Simulation summary

At the r2SCAN+rVV10 level, a 6-atom antimony nucleus on the clean TiC(100) surface (lowest flat-lying form) shows a closest Sb···Sb contact within the cluster of 2.90 Å, a shortest adsorbate–C(surface) distance of 2.14 Å, a net Bader charge of the cluster of 0.94 e, a cluster-projected net spin moment, Hirshfeld scheme of 0.0 Bohr magnetons and a cluster adhesion energy referenced to the unrelaxed gas-phase cluster in its supported shape (positive means bound) of 11.52 eV.